| compound | space group | case | theory | remark | log₁₀ cv for 50% Cl trapping at 100 °C (cv in vacancies per host atom) | log₁₀ cv for 50% Cl trapping at 400 °C (cv in vacancies per host atom) | log₁₀ cv for 50% Cl trapping at 800 °C (cv in vacancies per host atom) |
|---|---|---|---|---|---|---|---|
| IrSi (iridium monosilicide) | Pnma | Cl bound to the Si vacancy | DFT-r2SCAN | not checked against measurements; the small cell strains the interstitial, raising its energy | -62.4 | -34.9 | -22.1 |
| TaN (tantalum mononitride) | P-6m2 | Cl bound to the N vacancy | r2SCAN+rVV10 on rescaled r2SCAN geometries | not checked against measurements; the small cell strains the interstitial, raising its energy | -117.1 | -64.7 | -40.4 |